{"compound": "tetragonal VMnRh4Ga2", "space_group": "#123", "method": "r2SCAN meta-GGA", "Ga 4s PDOS per atom integrated over occupied states": 1.2, "centre of gravity of the occupied Ga 4s states with respect to the Fermi energy [eV]": -7.63, "Ga 4p PDOS per atom integrated over occupied states": 2.3, "centre of gravity of the occupied Ga 4p states with respect to the Fermi energy [eV]": -4.12}
{"compound": "tetragonal Pt7AlSn2", "space_group": "#139", "method": "r2SCAN meta-GGA", "Pt 5d PDOS per atom integrated over occupied states": 9.0, "centre of gravity of the occupied Pt 5d states with respect to the Fermi energy [eV]": -3.29, "Al 3p PDOS per atom integrated over occupied states": 2.1, "centre of gravity of the occupied Al 3p states with respect to the Fermi energy [eV]": -4.96, "Sn 5s PDOS per atom integrated over occupied states": 1.4, "centre of gravity of the occupied Sn 5s states with respect to the Fermi energy [eV]": -8.14}
{"compound": "rhombohedral AgCo3Pd2Se8", "space_group": "#160", "method": "r2SCAN meta-GGA", "Se 4p PDOS per atom integrated over occupied states": 4.4, "centre of gravity of the occupied Se 4p states with respect to the Fermi energy [eV]": -3.79}
{"compound": "tetragonal Cs2UO4", "space_group": "#139", "method": "r2SCAN meta-GGA", "Cs 5p PDOS per atom integrated over occupied states": 5.9, "normalized first moment of the occupied Cs 5p projected density of states about the VBM [eV]": -7.42, "U 6d PDOS per atom integrated over occupied states": 1.8, "normalized first moment of the occupied U 6d projected density of states about the VBM [eV]": -3.17, "U 5f PDOS per atom integrated over occupied states": 2.5, "normalized first moment of the occupied U 5f projected density of states about the VBM [eV]": -1.96}
{"compound": "trigonal V8Ga2C3N3", "space_group": "#164", "method": "r2SCAN meta-GGA", "C 2p PDOS per atom integrated over occupied states": 3.3, "centre of gravity of the occupied C 2p states with respect to the Fermi energy [eV]": -4.66, "N 2p PDOS per atom integrated over occupied states": 4.2, "centre of gravity of the occupied N 2p states with respect to the Fermi energy [eV]": -5.80}
{"compound": "Remeika phase Nd3Rh4Sn13", "method": "r2SCAN meta-GGA", "Sn 5p PDOS per atom integrated over occupied states": 2.5, "centre of gravity of the occupied Sn 5p states with respect to the Fermi energy [eV]": -3.23}
{"compound": "tetragonal Sc4MoSi3", "space_group": "#140", "method": "r2SCAN meta-GGA", "Sc 3d PDOS per atom integrated over occupied states": 1.9, "centre of gravity of the occupied Sc 3d states with respect to the Fermi energy [eV]": -1.85, "Mo 4d PDOS per atom integrated over occupied states": 5.4, "centre of gravity of the occupied Mo 4d states with respect to the Fermi energy [eV]": -2.18, "Si 3p PDOS per atom integrated over occupied states": 3.2, "centre of gravity of the occupied Si 3p states with respect to the Fermi energy [eV]": -2.82}
{"compound": "tetragonal Mn2NiPt9", "space_group": "#123", "method": "r2SCAN meta-GGA", "Mn 3d PDOS per atom integrated over occupied states": 5.5, "centre of gravity of the occupied Mn 3d states with respect to the Fermi energy [eV]": -2.88, "Ni 3d PDOS per atom integrated over occupied states": 8.7, "centre of gravity of the occupied Ni 3d states with respect to the Fermi energy [eV]": -1.91, "Pt 5d PDOS per atom integrated over occupied states": 9.0, "centre of gravity of the occupied Pt 5d states with respect to the Fermi energy [eV]": -3.51}
{"compound": "BaLaAuS3", "space_group": "Cmcm", "method": "r2SCAN+rVV10", "Ba 5p PDOS per atom integrated over occupied states": 6.0, "normalized first moment of the occupied Ba 5p projected density of states about the VBM [eV]": -12.50, "La 5d PDOS per atom integrated over occupied states": 1.9, "La 4f PDOS per atom integrated over occupied states": 0.2, "normalized first moment of the occupied La 4f projected density of states about the VBM [eV]": -1.36, "Au 5d PDOS per atom integrated over occupied states": 9.7}
{"compound": "monoclinic Ni2Co(PO4)2", "space_group": "#4", "method": "r2SCAN+U", "Ni 3d PDOS per atom integrated over occupied states": 8.2, "normalized first moment of the occupied Ni 3d projected density of states about the VBM [eV]": -2.84, "Co 3d PDOS per atom integrated over occupied states": 7.2, "normalized first moment of the occupied Co 3d projected density of states about the VBM [eV]": -2.38, "P 3p PDOS per atom integrated over occupied states": 1.0, "normalized first moment of the occupied P 3p projected density of states about the VBM [eV]": -6.00}
{"compound": "tetragonal Y2GeWO8", "space_group": "#82", "method": "r2SCAN meta-GGA", "Y 4d PDOS per atom integrated over occupied states": 1.1, "normalized first moment of the occupied Y 4d projected density of states about the VBM [eV]": -3.00, "Ge 4s PDOS per atom integrated over occupied states": 0.6, "normalized first moment of the occupied Ge 4s projected density of states about the VBM [eV]": -6.25, "Ge 4p PDOS per atom integrated over occupied states": 0.9, "normalized first moment of the occupied Ge 4p projected density of states about the VBM [eV]": -3.36}
{"compound": "monoclinic Pd4Pt7Sb", "space_group": "#12", "method": "r2SCAN meta-GGA", "Sb 5p PDOS per atom integrated over occupied states": 3.1, "centre of gravity of the occupied Sb 5p states with respect to the Fermi energy [eV]": -5.53}
{"compound": "Sr2NiWO6", "space_group": "I4/m", "method": "r2SCAN+U", "Ni 3d PDOS per atom integrated over occupied states": 8.2, "normalized first moment of the occupied Ni 3d projected density of states about the VBM [eV]": -2.37, "W 5d PDOS per atom integrated over occupied states": 3.0, "normalized first moment of the occupied W 5d projected density of states about the VBM [eV]": -4.41, "O 2p PDOS per atom integrated over occupied states": 5.1, "normalized first moment of the occupied O 2p projected density of states about the VBM [eV]": -2.40}
{"compound": "tetragonal ordered LiAg2In0.5Ga0.5", "space_group": "#123", "method": "r2SCAN meta-GGA", "Ga 4s PDOS per atom integrated over occupied states": 1.4, "centre of gravity of the occupied Ga 4s states with respect to the Fermi energy [eV]": -6.69, "Ga 4p PDOS per atom integrated over occupied states": 2.9, "centre of gravity of the occupied Ga 4p states with respect to the Fermi energy [eV]": -2.87}
{"compound": "PbHgGa2I8", "space_group": "C2/m", "method": "r2SCAN+rVV10", "Pb 6s PDOS per atom integrated over occupied states": 2.0, "normalized first moment of the occupied Pb 6s projected density of states about the VBM [eV]": -7.62, "Pb 6p PDOS per atom integrated over occupied states": 1.5, "Hg 5d PDOS per atom integrated over occupied states": 10, "normalized first moment of the occupied Hg 5d projected density of states about the VBM [eV]": -4.08, "Ga 4s PDOS per atom integrated over occupied states": 1.1}
{"compound": "orthorhombic LaNi5Ge3", "space_group": "#63", "method": "r2SCAN meta-GGA", "La 5d PDOS per atom integrated over occupied states": 2.2, "centre of gravity of the occupied La 5d states with respect to the Fermi energy [eV]": -2.79, "La 4f PDOS per atom integrated over occupied states": 0.2, "centre of gravity of the occupied La 4f states with respect to the Fermi energy [eV]": -1.83, "Ni 3d PDOS per atom integrated over occupied states": 8.9, "centre of gravity of the occupied Ni 3d states with respect to the Fermi energy [eV]": -2.10}
{"compound": "tetragonal La5Ga2Sb", "space_group": "#140", "method": "r2SCAN meta-GGA", "La 5d PDOS per atom integrated over occupied states": 2.1, "centre of gravity of the occupied La 5d states with respect to the Fermi energy [eV]": -1.49, "La 4f PDOS per atom integrated over occupied states": 0.1, "centre of gravity of the occupied La 4f states with respect to the Fermi energy [eV]": -1.04, "Ga 4s PDOS per atom integrated over occupied states": 1.2, "centre of gravity of the occupied Ga 4s states with respect to the Fermi energy [eV]": -5.77}
{"compound": "tetragonal Gd2Au2Sn", "space_group": "#127", "method": "r2SCAN meta-GGA", "Sn 5s PDOS per atom integrated over occupied states": 1.5, "centre of gravity of the occupied Sn 5s states with respect to the Fermi energy [eV]": -7.42, "Sn 5p PDOS per atom integrated over occupied states": 2.9, "centre of gravity of the occupied Sn 5p states with respect to the Fermi energy [eV]": -2.58}
{"compound": "Ba2V2OSe2F2", "space_group": "I4/mmm", "method": "r2SCAN meta-GGA", "Ba 5p PDOS per atom integrated over occupied states": 5.9, "normalized first moment of the occupied Ba 5p projected density of states about the VBM [eV]": -13.95, "V 3d PDOS per atom integrated over occupied states": 3.6, "normalized first moment of the occupied V 3d projected density of states about the VBM [eV]": -1.77, "O 2p PDOS per atom integrated over occupied states": 5.1, "normalized first moment of the occupied O 2p projected density of states about the VBM [eV]": -4.98}
{"compound": "Ti10NiSnSb4", "space_group": "I422", "method": "r2SCAN meta-GGA", "Sn 5p PDOS per atom integrated over occupied states": 3.3, "centre of gravity of the occupied Sn 5p states with respect to the Fermi energy [eV]": -3.21, "Sb 5s PDOS per atom integrated over occupied states": 1.5, "centre of gravity of the occupied Sb 5s states with respect to the Fermi energy [eV]": -10.44, "Sb 5p PDOS per atom integrated over occupied states": 3.8, "centre of gravity of the occupied Sb 5p states with respect to the Fermi energy [eV]": -3.82}
{"compound": "monoclinic Ca2VO3(AsO4)", "space_group": "#8", "method": "r2SCAN meta-GGA", "O 2p PDOS per atom integrated over occupied states": 5.0, "normalized first moment of the occupied O 2p projected density of states about the VBM [eV]": -1.77}
{"compound": "Ca3Ni6PtC2", "space_group": "R-3m", "method": "r2SCAN meta-GGA", "Ni 3d PDOS per atom integrated over occupied states": 8.8, "centre of gravity of the occupied Ni 3d states with respect to the Fermi energy [eV]": -2.19, "Pt 5d PDOS per atom integrated over occupied states": 9.3, "centre of gravity of the occupied Pt 5d states with respect to the Fermi energy [eV]": -3.44, "C 2p PDOS per atom integrated over occupied states": 3.6, "centre of gravity of the occupied C 2p states with respect to the Fermi energy [eV]": -5.52}
{"compound": "Co2MnIn", "space_group": "P4/mmm", "method": "r2SCAN meta-GGA", "Co 3d PDOS per atom integrated over occupied states": 7.9, "centre of gravity of the occupied Co 3d states with respect to the Fermi energy [eV]": -1.56, "Mn 3d PDOS per atom integrated over occupied states": 5.7, "centre of gravity of the occupied Mn 3d states with respect to the Fermi energy [eV]": -1.90, "In 5s PDOS per atom integrated over occupied states": 1.1, "centre of gravity of the occupied In 5s states with respect to the Fermi energy [eV]": -6.54}
{"compound": "Na3Tl3MnI8", "space_group": "R-3m", "method": "r2SCAN+U+rVV10", "Tl 6s PDOS per atom integrated over occupied states": 2.0, "normalized first moment of the occupied Tl 6s projected density of states about the VBM [eV]": -4.17, "Tl 6p PDOS per atom integrated over occupied states": 0.9, "Mn 3d PDOS per atom integrated over occupied states": 5.2, "normalized first moment of the occupied Mn 3d projected density of states about the VBM [eV]": -4.10, "I 5p PDOS per atom integrated over occupied states": 5.5}